Simulation summary

| formula | system | functional | remark | Bader charge of the Li atom (defect charge +3) [e] | Bader charge of the Li atom (defect charge 0) [e] |
|---|---|---|---|---|---|
| tetragonal zirconia | Li atom occupying a Zr lattice site | DFT-r2SCAN | this charge state isn't settled | 0.90 | 0.91 |